Calculated properties

crystal  case  method  remark  E_f at the most stable site (q = +1) [eV]  lowest formation energy over sites at charge -1, considering only hydride configurations at -1 [eV]  defect formation energy at the lowest-energy site (q = -1, OH beside two trapped electrons) [eV]
H interstitial defect in amorphous InGaZnO4, cooling rate = 3 K/ps  168-atom sample no. 4, Fermi level at the conduction band minimum, against ½H2  DD-PBE0  a learned potential made the glass; not checked against measurements  -0.53  0.52  0.19